Al3 Cu2 Ir1 (P4/mmm), neutral N_{i}, 24-atom cell; r²SCAN+SOC; density of states within about 0.4 eV of the Fermi energy: 0.260 states/eV per atom
Cd1 Sb2 (I4_122), Si_{Sb}, 1 in 16; GGA-PBEsol; substitution energy E_sub: 1.0 eV
Cr5 K1 S8 (C2/m), neutral K_{i}, 28-atom cell, from the pure elements; SevenNet-0 (machine-learned potential) (remark: not the ground state); defect formation energy: -0.2 eV
Al1 Ga1 O5 Ti1 (Cmc2_1); MACE-MPA-0 (machine-learned potential); enthalpy of formation: -2.8 eV per atom
Cr1 Fe1 Mn1 Ni5 (Immm); LDA (remark: doubtful: it includes the strain energy of another functional's geometry); mixing energy relative to CrFe2Ni5 and CrMn2Ni5 in the I4/mmm structure: -4.122 meV per atom
Bi2 S6 Sr1 (P-31m); r²SCAN; calculated band gap: 0.2 eV
NbW3Mo2 (Imma); GGA-PBEsol; lowest optical-branch frequency at the BZ center (negative for an imaginary mode): 137.5 1/cm
Bi2 O6 Sr1 (P-31m), Mg_{Bi}, 1 in 6; DD-PBE0; calculated maximum bandgap in the neighbourhood of the Fermi energy: 2.801 eV; calculated ε(lowest unoccupied) − ε(highest occupied): 2.801 eV; net spin magnetization integrated over the cell: 3 Bohr magnetons; maximum spin magnetic moment on a single atom: 0.431 Bohr magnetons; vs experimental value: undoped Bi2 O6 Sr1 (P-31m): optical gap 1.93 eV (diffuse reflectance)
Zr5Pb3P (P63/mcm), S substituting for P, 1 in 4; SevenNet-0 (machine-learned potential); substitution energy E_sub: -0.2 eV
BaPdSn (P213), (001) surface, 7.1 Å film; GGA-PBEsol; density of states within about 0.2 eV of the Fermi energy: 0.793 states/eV per atom
Hf2 Rh3 Zr3 (100) surface (Immm), 8.5 Å film; r²SCAN; surface energy: 2.1 J m⁻²
C1 Si8 Sn1 (R3m); PET-MAD-S 1.6 (machine-learned potential); K_0: 88 GPa
wüstite (ferrous oxide); mBEEF; net magnetic moment μ: 2.0 μB/atom
La2W2O9 (P-1), P substituting for O (site 7 of 9), 1 in 18; HSE; lattice parameter a: 7.093 Å; unit-cell parameter b: 7.360 Å; unit cell dimension c: 7.386 Å; mean shortest interatomic distance from the doping site: 2.304 Å; volume change per atom: 3.368 %
Ni1 Pd1 Pt6 (P4/mmm), neutral Pd_{Pt} (next to 4 Pd and 8 Pt), 32-atom cell; r²SCAN; mean radial shift ⟨Δr⟩ of the defect's first neighbours (negative if inward): -0.003 Å
Cu1 Sb1 Se3 Sn1 (001) surface (P2_1/m), 8.7 Å film; HSE; calculated band gap: 1.0 eV